First-principles data

At the DFT (LDA) level, the (001) surface of Y2GeSb (space group Cmcm) (6.1 Å film) (remark: doubtful: it includes the strain energy of another functional's geometry) shows a surface energy of 1.3 J/m².

At the r2SCAN+SOC level, a Zr2Mg(10-11) slab (space group C2/m, monoclinic) (5.5 Å thick) (remark: doubtful: it includes the strain energy of another functional's geometry) shows a surface energy of 1.4 J/m².

According to MACE-MPA-0 (machine-learned potential), a TaCs3O4(100) slab (space group I-42m, tetragonal) (15.3 Å thick) has a surface energy of 0.3 J/m².

At the DFT (r2SCAN) level, an Au4SrBa(11-20) slab (space group P6/mmm, hexagonal) (7.1 Å thick) shows a surface energy of 0.8 J/m².

According to MACE-MPA-0 (machine-learned potential), the (010) surface of Fe2Pt2Pd5 (space group C2/m) (7.6 Å film) has a surface energy of 1.8 J/m².

According to DFT (PBEsol), the (110) surface of VMo (space group Pm-3m) (12.9 Å film) has a surface energy of 3.0 J/m².

At the PET-OMat-S (machine-learned potential) level, a HfGe2(100) slab (space group Cmcm, orthorhombic) (5.7 Å thick) (remark: doubtful: the cell's symmetry or starting geometry may have kept it from a lower structure) shows a surface energy of 1.6 J/m².

According to DFT (r2SCAN), the (001) surface of Rh4Co (space group C2/m) (11.2 Å film) (remark: doubtful: it includes the strain energy of another functional's geometry) has a surface energy of 2.4 J/m².

At the DFT (PBEsol) level, the (11-20) surface of GaBP2 (space group P3m1) (5.2 Å film) shows a surface energy of 0.8 J/m².

At the DFT (PBEsol) level, a TiKPSe5(001) slab (space group C2/m, monoclinic) (13.1 Å thick) shows a surface energy of 0.1 J/m².

At the vdW-DF2 level, an AlGa4La5(101) slab (space group P4/mmm, tetragonal) (10.9 Å thick) (remark: doubtful: it includes the strain energy of another functional's geometry) shows a surface energy of 1.0 J/m².

According to hybrid DFT (HSE06), the (100) surface of In2AlPAs2 (space group I-4m2) (4.2 Å film) has a surface energy of 0.5 J/m².

According to DFT (LDA), an AlGaAsSb(11-20) slab (space group R3m, rhombohedral) (4.2 Å thick) (remark: doubtful: it includes the strain energy of another functional's geometry) has a surface energy of 0.6 J/m².

According to PET-MAD-S 1.6 (machine-learned potential), a PbCa3H2(110) slab (space group Cmcm, orthorhombic) (20.8 Å thick) has a surface energy of 0.8 J/m².

According to HSEsol, a Ta2TiGe2(100) slab (space group P4/mbm, tetragonal) (13.4 Å thick) (remark: doubtful: it includes the strain energy of another functional's geometry) has a surface energy of 2.8 J/m².

At the optB88-vdW level, a Ga3In(100) slab (space group I4/mmm, tetragonal) (6.1 Å thick) (remark: doubtful: it includes the strain energy of another functional's geometry) shows a surface energy of 0.5 J/m².